Relaxed structures from a DFT study of C on Ga's site at the Ga core of the perfect 60° dislocation in GaAs (F-43m)

They can include metastable forms and reference structures, such as a clean host or a free molecule. Learned potentials proposed many of the starting structures, and made any amorphous part.

The defect in the dipole's cell (As288CGa287, charge +1), relaxed in r2SCAN:
576
Lattice="18.9511 -19.7375 -0.8986 22.6495 19.7375 0.508 0 0 16.0337" pbc="T T T"
As 24.906 -0.419 -0.175
Ga 27.153 0.503 -0.208
As 23.026 -3.7 0.021
Ga 18.34 -2.879 0.003
Ga 25.333 -2.864 0.031
Ga 23.187 -6.165 0.145
As 16.104 -3.754 0.087
As 20.65 -16.861 0.205
Ga 23.032 -16.028 0.204
As 23.193 -13.56 0.234
As 25.608 -10.276 0.233
Ga 20.934 -9.447 0.223
As 20.88 -6.987 0.165
As 27.954 -6.922 0.212
Ga 16.271 -6.194 0.223
As 30.309 -3.446 0.212
Ga 16.163 -16.014 0.26
As 16.284 -13.57 0.32
Ga 25.558 -12.769 0.252
Ga 18.591 -12.732 0.264
As 18.629 -10.279 0.265
Ga 27.953 -9.445 0.275
Ga 30.295 -6.009 0.28
Ga 14.075 -9.48 0.382
As 14.015 -7.059 0.388
Ga 11.644 -3.022 0.415
As 11.136 -0.647 0.382
As 11.792 -10.29 0.508
Ga 9.475 -6.374 0.617
Ga 32.788 -2.7 0.569
As 7.163 -7.059 0.721
As 9.47 -3.992 0.742
As 40.417 -0.436 0.658
Ga 35.906 0.51 0.749
As 36.497 2.896 0.81
Ga 5.167 -2.863 0.873
As 33.408 -0.136 1.003
Ga 1.196 0.442 1.042
Ga 32.169 3.956 0.984
Ga 34.461 7.047 0.951
As 5.703 -0.447 1.069
Ga 8.132 0.325 1.065
As 8.824 2.738 1.138
As 32.158 6.339 1.075
As 29.955 3.072 1.178
Ga 27.564 7.068 1.236
Ga 29.818 10.271 1.158
Ga 11.36 3.446 1.268
As 11.317 5.999 1.253
Ga 13.651 6.921 1.329
As 13.656 9.445 1.278
As 27.526 9.487 1.252
Ga 15.997 10.277 1.347
Ga 22.972 10.282 1.349
Ga 25.33 13.584 1.336
Ga 25.453 3.743 1.417
As 18.404 6.159 1.41
As 25.316 6.186 1.354
Ga 20.71 6.987 1.405
As 20.666 9.449 1.375
As 23.024 12.739 1.377
As 16.058 12.771 1.352
Ga 18.42 13.562 1.395
As 25.498 16.036 1.416
As 14.45 -0.544 1.549
As 16.256 2.835 1.467
As 23.22 2.859 1.511
Ga 18.556 3.692 1.497
As 18.612 16.028 1.452
Ga 20.991 16.864 1.462
Ga 16.68 0.386 1.674
As 21.382 -0.439 1.762
Ga 23.641 0.422 1.755
As 28.54 -0.315 1.882
As 19.522 -3.719 2.029
Ga 21.798 -2.882 1.994
As 26.613 -3.637 2.076
Ga 14.934 -2.931 2.073
Ga 30.628 0.939 2.116
Ga 19.553 -16.018 2.219
Ga 22.049 -12.731 2.24
As 22.099 -10.264 2.229
Ga 24.43 -9.449 2.227
As 17.418 -7.023 2.227
As 24.396 -6.968 2.165
Ga 19.698 -6.175 2.161
Ga 26.723 -6.127 2.192
Ga 28.957 -2.774 2.16
As 17.214 -16.878 2.254
As 19.717 -13.561 2.259
Ga 15.16 -12.763 2.339
As 29.117 -10.322 2.297
Ga 17.476 -9.472 2.274
As 31.471 -6.892 2.313
As 15.187 -10.321 2.37
Ga 12.872 -6.266 2.409
Ga 33.844 -6.123 2.448
As 12.751 -3.854 2.398
Ga 10.642 -9.523 2.534
As 34.005 -3.629 2.5
As 10.615 -7.126 2.594
Ga 36.448 -2.857 2.562
Ga 6.074 -6.215 2.75
As 36.98 -0.427 2.689
Ga 39.367 0.428 2.676
C 32.6 0.849 2.698
Ga 8.459 -3.1 2.789
Ga 35.462 3.708 2.839
As 6.156 -3.784 2.852
As 33.139 2.83 2.911
As 35.501 6.148 2.932
As 2.261 -0.418 3.043
As 9.046 -0.732 3.092
Ga 4.645 0.431 3.073
As 5.207 2.858 3.105
Ga 7.657 3.615 3.137
Ga 30.997 7.11 3.083
As 30.97 9.508 3.141
Ga 28.762 3.902 3.165
As 7.762 6.108 3.162
As 28.722 6.306 3.221
Ga 10.141 6.884 3.236
As 12.671 2.702 3.312
As 24.112 9.456 3.346
Ga 12.486 10.312 3.262
Ga 26.394 10.3 3.274
As 26.425 12.736 3.324
Ga 13.149 0.231 3.432
As 26.607 2.906 3.425
Ga 14.99 3.636 3.428
As 14.879 6.124 3.358
As 21.882 6.163 3.414
Ga 17.204 6.973 3.401
Ga 24.16 7.008 3.362
As 17.175 9.455 3.363
Ga 19.506 10.268 3.38
As 19.568 12.735 3.396
Ga 21.899 13.565 3.392
Ga 24.428 16.886 3.437
As 19.77 2.86 3.526
Ga 22.043 3.707 3.497
As 22.09 16.023 3.457
As 17.907 -0.446 3.725
Ga 20.167 0.413 3.721
Ga 27.116 0.503 3.748
As 24.88 -0.425 3.784
As 23.02 -3.704 4.028
Ga 18.338 -2.882 4.01
Ga 25.324 -2.867 4.036
As 16.102 -3.758 4.094
As 20.651 -16.862 4.216
Ga 23.032 -16.029 4.213
As 23.193 -13.561 4.243
As 25.608 -10.277 4.241
Ga 20.931 -9.45 4.229
As 20.877 -6.99 4.172
As 27.953 -6.923 4.22
Ga 16.267 -6.199 4.23
Ga 23.184 -6.169 4.153
As 30.311 -3.453 4.21
Ga 16.14 -16.022 4.266
As 16.277 -13.575 4.33
Ga 25.557 -12.77 4.261
Ga 18.585 -12.736 4.268
As 18.626 -10.283 4.272
Ga 27.952 -9.445 4.282
Ga 30.293 -6.011 4.289
Ga 14.066 -9.491 4.388
As 14.011 -7.068 4.394
Ga 11.644 -3.022 4.423
Ga 32.79 -2.651 4.403
As 11.136 -0.648 4.392
As 33.313 -0.115 4.392
As 11.782 -10.309 4.509
Ga 9.475 -6.374 4.626
Ga 35.84 0.492 4.63
As 7.163 -7.058 4.73
As 40.419 -0.437 4.673
As 9.47 -3.992 4.751
As 36.471 2.878 4.842
Ga 5.167 -2.864 4.882
Ga 32.124 3.872 4.976
As 32.143 6.279 5.024
Ga 34.44 7.022 4.957
As 5.703 -0.447 5.08
Ga 8.132 0.325 5.075
Ga 1.197 0.441 5.056
As 8.825 2.738 5.147
As 29.883 3.062 5.138
Ga 27.562 7.07 5.244
Ga 29.816 10.273 5.167
Ga 11.361 3.446 5.277
As 11.317 6 5.262
Ga 13.652 6.922 5.339
As 13.656 9.446 5.288
As 27.524 9.489 5.262
Ga 25.33 13.584 5.346
Ga 25.448 3.742 5.425
As 18.404 6.159 5.42
As 25.315 6.186 5.362
Ga 20.71 6.987 5.415
As 20.667 9.449 5.386
Ga 15.996 10.282 5.359
Ga 22.972 10.282 5.359
As 23.024 12.739 5.387
As 16.056 12.778 5.359
Ga 18.42 13.565 5.402
As 25.498 16.036 5.426
As 16.256 2.835 5.476
As 23.215 2.86 5.517
Ga 18.557 3.691 5.505
As 18.609 16.03 5.464
Ga 20.989 16.864 5.471
As 14.45 -0.545 5.558
Ga 16.68 0.385 5.681
Ga 23.644 0.423 5.743
As 21.383 -0.437 5.763
As 28.25 -0.381 5.835
As 19.523 -3.715 6.037
Ga 21.797 -2.88 6.002
As 26.598 -3.666 6.084
Ga 14.934 -2.932 6.081
Ga 30.22 0.889 6.146
Ga 19.54 -16.022 6.224
Ga 22.042 -12.736 6.246
As 22.093 -10.271 6.236
Ga 24.423 -9.458 6.235
As 17.423 -7.012 6.234
As 24.386 -6.981 6.174
Ga 19.701 -6.17 6.168
Ga 26.711 -6.146 6.202
Ga 28.939 -2.788 6.158
As 17.197 -16.883 6.257
As 19.709 -13.565 6.265
As 29.119 -10.317 6.305
Ga 17.487 -9.457 6.282
As 31.471 -6.879 6.321
Ga 15.187 -12.723 6.35
As 15.202 -10.292 6.379
Ga 12.871 -6.271 6.416
Ga 33.829 -6.055 6.426
As 12.751 -3.858 6.405
As 33.964 -3.529 6.447
Ga 10.641 -9.532 6.537
As 10.615 -7.134 6.599
Ga 36.419 -2.837 6.557
As 36.882 -0.406 6.644
Ga 39.304 0.431 6.657
Ga 32.545 0.776 6.725
Ga 6.074 -6.214 6.758
Ga 8.459 -3.1 6.798
As 6.155 -3.783 6.862
Ga 35.472 3.802 6.864
As 35.544 6.218 6.944
As 33.181 3.099 6.975
As 9.046 -0.732 7.102
As 2.261 -0.42 7.055
Ga 4.645 0.43 7.084
As 5.207 2.857 7.114
Ga 7.657 3.615 7.146
Ga 31.009 7.072 7.064
As 30.974 9.481 7.133
Ga 28.756 3.892 7.172
As 7.762 6.109 7.171
As 28.723 6.296 7.225
Ga 10.142 6.888 7.245
As 12.673 2.703 7.321
Ga 12.487 10.321 7.27
Ga 26.394 10.302 7.283
As 26.424 12.737 7.334
Ga 13.151 0.231 7.442
As 26.594 2.905 7.439
Ga 14.993 3.636 7.437
As 14.881 6.125 7.367
As 21.883 6.163 7.424
Ga 17.205 6.975 7.411
Ga 24.161 7.008 7.371
As 17.176 9.458 7.372
As 24.112 9.457 7.356
Ga 19.506 10.272 7.39
As 19.564 12.739 7.406
Ga 21.897 13.566 7.402
Ga 24.426 16.884 7.447
As 19.77 2.862 7.536
Ga 22.043 3.707 7.508
As 22.086 16.024 7.468
As 17.909 -0.444 7.733
Ga 20.17 0.415 7.727
As 24.812 -0.44 7.81
Ga 27.023 0.492 7.777
As 23.014 -3.712 8.037
Ga 18.339 -2.879 8.019
Ga 25.317 -2.877 8.044
As 16.103 -3.753 8.103
As 20.641 -16.864 8.22
Ga 23.026 -16.03 8.22
As 25.606 -10.279 8.249
Ga 20.93 -9.453 8.239
As 20.874 -6.993 8.181
As 27.954 -6.925 8.229
Ga 16.271 -6.192 8.239
Ga 23.18 -6.176 8.162
As 30.327 -3.438 8.221
Ga 16.129 -16.03 8.276
As 16.28 -13.579 8.337
As 23.19 -13.562 8.25
Ga 25.555 -12.771 8.268
Ga 18.585 -12.739 8.278
As 18.626 -10.284 8.281
Ga 27.952 -9.445 8.291
Ga 30.291 -5.995 8.297
Ga 14.073 -9.477 8.399
As 14.014 -7.057 8.404
Ga 11.646 -3.024 8.43
As 11.137 -0.649 8.4
As 11.789 -10.288 8.521
Ga 32.855 -2.719 8.499
Ga 9.477 -6.377 8.631
As 7.166 -7.067 8.731
As 40.379 -0.427 8.662
As 33.482 -0.302 8.697
Ga 35.89 0.454 8.701
As 9.472 -3.994 8.758
As 36.465 2.87 8.843
Ga 5.165 -2.866 8.893
Ga 32.136 3.972 9.016
Ga 34.449 7.047 8.971
As 5.7 -0.449 9.091
Ga 8.131 0.325 9.085
Ga 1.17 0.442 9.054
As 32.137 6.356 9.065
As 8.824 2.738 9.156
As 29.907 3.099 9.152
Ga 29.823 10.261 9.164
Ga 11.361 3.448 9.286
As 11.318 6.002 9.27
Ga 13.653 6.926 9.346
Ga 27.567 7.067 9.252
As 13.656 9.453 9.295
As 27.528 9.486 9.268
As 16.04 12.812 9.348
Ga 25.445 3.744 9.437
As 18.406 6.163 9.431
As 25.317 6.187 9.371
Ga 20.713 6.989 9.425
As 20.667 9.452 9.396
Ga 15.99 10.306 9.355
Ga 22.973 10.283 9.37
As 23.022 12.74 9.398
Ga 18.409 13.578 9.405
Ga 25.33 13.582 9.357
As 25.495 16.035 9.437
As 16.261 2.837 9.486
As 23.213 2.86 9.53
Ga 18.561 3.694 9.518
As 18.591 16.045 9.46
Ga 20.973 16.872 9.474
As 14.456 -0.541 9.567
Ga 16.687 0.388 9.693
As 21.363 -0.441 9.781
As 28.269 -0.362 9.82
Ga 23.614 0.422 9.77
As 19.521 -3.716 10.046
Ga 21.796 -2.883 10.011
As 26.6 -3.662 10.091
Ga 14.936 -2.928 10.09
Ga 30.261 0.899 10.092
Ga 19.54 -16.022 10.233
As 22.095 -10.27 10.245
Ga 24.424 -9.457 10.243
As 17.423 -7.012 10.243
As 24.388 -6.98 10.182
Ga 19.701 -6.171 10.177
Ga 26.713 -6.143 10.209
Ga 28.939 -2.776 10.154
As 17.201 -16.882 10.267
As 19.713 -13.564 10.275
Ga 22.044 -12.736 10.256
As 29.117 -10.321 10.314
Ga 17.489 -9.456 10.29
As 31.47 -6.883 10.329
Ga 15.189 -12.723 10.355
As 15.204 -10.291 10.387
Ga 12.874 -6.263 10.426
As 12.753 -3.851 10.415
Ga 10.644 -9.519 10.549
Ga 33.84 -6.099 10.469
As 33.993 -3.61 10.52
As 10.617 -7.123 10.61
Ga 36.431 -2.852 10.583
As 36.937 -0.422 10.702
Ga 39.328 0.427 10.691
Ga 6.079 -6.225 10.765
Ga 8.461 -3.103 10.805
Ga 32.56 0.74 10.805
As 6.159 -3.791 10.867
Ga 35.476 3.799 10.865
As 33.187 3.085 10.977
As 35.547 6.217 10.951
As 9.048 -0.734 11.108
As 2.239 -0.415 11.058
Ga 4.632 0.431 11.089
As 5.202 2.857 11.12
Ga 31 7.118 11.094
Ga 7.654 3.615 11.153
Ga 28.762 3.901 11.173
As 7.76 6.108 11.179
As 28.726 6.305 11.24
As 30.97 9.515 11.155
As 12.673 2.705 11.329
Ga 10.14 6.886 11.253
Ga 12.484 10.32 11.279
Ga 26.402 10.293 11.295
As 26.428 12.73 11.342
Ga 13.151 0.233 11.449
As 26.603 2.912 11.448
Ga 14.993 3.639 11.445
As 14.88 6.128 11.374
As 21.889 6.163 11.435
Ga 17.201 6.988 11.416
Ga 24.168 7.006 11.383
As 17.167 9.476 11.376
As 24.116 9.455 11.365
Ga 19.501 10.28 11.396
As 19.555 12.749 11.411
Ga 21.89 13.573 11.408
As 19.776 2.862 11.55
Ga 22.05 3.707 11.523
As 22.074 16.032 11.472
Ga 24.416 16.888 11.453
As 17.913 -0.442 11.75
As 24.827 -0.436 11.818
Ga 20.174 0.415 11.751
Ga 27.041 0.499 11.768
As 23.017 -3.709 12.046
Ga 18.341 -2.877 12.029
As 16.105 -3.751 12.113
Ga 25.321 -2.873 12.052
As 20.645 -16.863 12.229
Ga 23.028 -16.029 12.229
Ga 20.932 -9.452 12.247
As 20.876 -6.991 12.19
As 27.955 -6.924 12.237
Ga 16.273 -6.191 12.248
Ga 23.182 -6.173 12.17
As 30.328 -3.437 12.226
Ga 16.135 -16.028 12.285
As 16.283 -13.576 12.344
As 23.191 -13.562 12.26
Ga 25.556 -12.77 12.278
Ga 18.588 -12.737 12.286
As 18.628 -10.283 12.289
As 25.607 -10.278 12.258
Ga 27.952 -9.445 12.299
Ga 30.293 -5.995 12.303
Ga 14.076 -9.475 12.406
As 14.016 -7.055 12.412
Ga 11.646 -3.021 12.441
As 11.138 -0.646 12.408
As 11.791 -10.285 12.53
Ga 32.851 -2.721 12.528
Ga 9.477 -6.374 12.643
As 7.166 -7.063 12.749
As 40.387 -0.43 12.696
Ga 35.884 0.459 12.724
As 9.472 -3.992 12.768
As 33.47 -0.299 12.814
As 36.471 2.873 12.849
Ga 5.166 -2.866 12.895
Ga 32.15 3.977 13.001
Ga 34.452 7.051 12.974
As 5.699 -0.448 13.091
Ga 8.13 0.324 13.088
Ga 1.175 0.442 13.075
As 29.925 3.095 13.148
As 32.14 6.36 13.073
As 8.823 2.738 13.162
Ga 29.822 10.266 13.19
Ga 11.36 3.448 13.293
As 11.317 6.001 13.278
Ga 27.577 7.057 13.273
As 13.655 9.451 13.303
As 27.532 9.479 13.286
As 18.404 6.164 13.432
As 25.325 6.185 13.387
Ga 13.652 6.925 13.355
Ga 20.71 6.99 13.43
As 20.665 9.453 13.398
Ga 15.992 10.297 13.38
Ga 22.972 10.285 13.374
As 23.022 12.741 13.4
As 16.045 12.799 13.39
Ga 18.411 13.574 13.424
Ga 25.33 13.584 13.36
As 25.495 16.037 13.438
As 16.257 2.837 13.493
As 23.23 2.86 13.547
Ga 18.557 3.695 13.522
Ga 25.465 3.741 13.454
As 18.594 16.04 13.489
Ga 20.975 16.87 13.492
As 14.451 -0.543 13.576
Ga 16.68 0.387 13.701
As 21.397 -0.433 13.802
As 28.288 -0.364 13.821
Ga 23.662 0.426 13.797
Ga 21.803 -2.877 14.022
As 19.527 -3.712 14.055
As 26.603 -3.66 14.1
Ga 14.935 -2.93 14.099
Ga 30.271 0.905 14.103
Ga 19.547 -16.021 14.242
As 24.389 -6.978 14.191
Ga 19.705 -6.167 14.186
Ga 26.714 -6.141 14.216
Ga 28.944 -2.778 14.158
As 17.207 -16.882 14.275
As 19.713 -13.563 14.285
Ga 22.044 -12.734 14.265
As 22.095 -10.269 14.254
As 29.118 -10.319 14.323
Ga 17.491 -9.454 14.298
Ga 24.425 -9.455 14.252
As 17.426 -7.009 14.252
As 31.471 -6.882 14.338
Ga 15.194 -12.719 14.36
As 15.206 -10.288 14.395
Ga 12.873 -6.267 14.435
As 12.752 -3.854 14.424
Ga 33.833 -6.081 14.501
Ga 10.644 -9.526 14.559
As 10.616 -7.128 14.621
As 33.97 -3.563 14.575
Ga 36.421 -2.846 14.605
As 36.898 -0.414 14.742
Ga 39.315 0.43 14.717
Ga 6.074 -6.215 14.775
Ga 8.459 -3.1 14.814
As 6.155 -3.783 14.876
Ga 32.542 0.781 14.9
Ga 35.486 3.81 14.863
As 33.194 3.113 14.976
As 35.551 6.225 14.956
As 9.045 -0.732 15.116
As 2.261 -0.419 15.065
Ga 4.645 0.43 15.095
As 5.207 2.858 15.128
Ga 31.014 7.09 15.116
Ga 7.656 3.615 15.161
Ga 28.799 3.869 15.184
As 7.762 6.109 15.187
As 30.975 9.494 15.173
As 12.671 2.703 15.337
As 28.741 6.28 15.263
Ga 10.141 6.887 15.262
Ga 12.486 10.318 15.287
Ga 26.395 10.301 15.299
As 26.425 12.737 15.348
As 14.879 6.124 15.382
As 21.883 6.164 15.44
Ga 17.204 6.974 15.424
Ga 24.162 7.009 15.388
As 17.175 9.455 15.385
As 24.112 9.457 15.371
Ga 19.505 10.271 15.404
As 19.565 12.738 15.42
Ga 21.897 13.566 15.416
Ga 13.149 0.232 15.458
As 26.633 2.901 15.47
Ga 14.99 3.637 15.453
Ga 22.044 3.708 15.527
As 22.088 16.025 15.479
Ga 24.427 16.885 15.46
As 19.771 2.863 15.553
As 17.909 -0.444 15.753
Ga 20.169 0.415 15.752
